First-principles data

[MACE-MPA-0 (machine-learned potential)] NbNi2 (P6/mmm): incompressibility = 212 GPa
[PET-OMAD-S (machine-learned potential)] MgZn7SSe7 (P3m1): incompressibility = 62 GPa
[PET-OMat-S (machine-learned potential)] CuPtVW (Pmmm): incompressibility = 220 GPa
[DFT (PBEsol)] fluorite-type SrCl2 (Fm-3m): incompressibility = 38 GPa; vs expt.: bulk modulus = 34.3 GPa
[PET-OMat-S (machine-learned potential)] Nb7Ge (Pm-3): incompressibility = 163 GPa
[SevenNet-0 (machine-learned potential)] O6PSbSr (P312): incompressibility = 106 GPa
[MACE-MPA-0 (machine-learned potential)] CHf2Mg (R3m): incompressibility = 82 GPa
[PET-MAD-S 1.6 (machine-learned potential)] Ag2GaO4Tl (P-3m1): incompressibility = 122 GPa
[PET-MAD-S 1.6 (machine-learned potential)] Ge3SiZr4 (Pm): incompressibility = 116 GPa
[DFT (PBEsol)] C2HfSiTa2 (I4mm): incompressibility = 195 GPa
[DFT (PBEsol)] LaPdGaSi (R3m): incompressibility = 100 GPa
[PET-OMAD-S (machine-learned potential)] AlCu2InS4 (I-42m): incompressibility = 80 GPa
[PET-OMAD-S (machine-learned potential)] Ga2Se2SrTe2 (Cccm): incompressibility = 28 GPa
[PET-OMat-S (machine-learned potential)] CdCs2P2Zn (P-6m2): incompressibility = 29 GPa
[DFT (r2SCAN)] NbPd8Zr3 (C2/m): incompressibility = 171 GPa
[MACE-MPA-0 (machine-learned potential)] AlCaGaSe4 (Ama2): incompressibility = 35 GPa
[DFT (PBEsol)] Hf2Si2TiZr (Fmm2): incompressibility = 143 GPa
[DFT (PBEsol)] MgGa2Te4 (P-42m): incompressibility = 32 GPa
[GFN1-xTB (tight binding)] Al3AsGa2P4 (Imm2): incompressibility = 68 GPa
[SevenNet-l3i5 (machine-learned potential)] B2La2NiPtRh4 (I4/mmm): incompressibility = 162 GPa
[hybrid DFT (HSE06)] Ge2Nb2Y (I4/mmm): incompressibility = 132 GPa
[DFT (PBEsol)] AsCsF6Rb2 (R3): incompressibility = 25 GPa
[PBE0] ilmenite-type CaO3Pb: incompressibility = 121 GPa
[PET-OMat-S (machine-learned potential)] BaFeOS (P2_1/m): incompressibility = 47 GPa
[DFT (PBEsol)] Bi3Cs3SSe5 (Cm): incompressibility = 35 GPa
[PET-OMat-S (machine-learned potential)] Al4GaNi (P4/mmm): incompressibility = 86 GPa
[DFT (PBEsol)] Cu4Mg4SbSn3 (P-43m): incompressibility = 73 GPa
[DFT (PBEsol)] C2KNaPd (P3m1): incompressibility = 42 GPa
[SevenNet-l3i5 (machine-learned potential)] BaBiHMg (P4/nmm): incompressibility = 31 GPa
[PET-OMAD-S (machine-learned potential)] As3B4Bi3In2 (P3m1): incompressibility = 67 GPa
[DFT (PBEsol)] Pd2SnZr (P6_3/mmc): incompressibility = 159 GPa
[BLYP] Ca3GeO5 (P-43m): incompressibility = 91 GPa